DFT results

| formula | case | theory | remark | Si 2p3/2 BE (vs. E_vac of the adsorbate-free surface, one-point calibration to experiment) [eV] | Si 2p3/2 binding energy shift relative to the substrate peak [eV] |
|---|---|---|---|---|---|
| clean β-Si3N4(10-10) slab | surface Si atom (bonded to 3 N, and to O of the adsorbate; 0.4 Å above the adsorbate-free surface's top heavy atom; one of 2 alike) beside intact adsorbed O3, at a coverage of 0.76/nm² | HSE06 ΔSCF on r2SCAN+rVV10 geometries | its lab check passed, but had no case like this; a bond of the surface opens | 107.81 | 0.37 |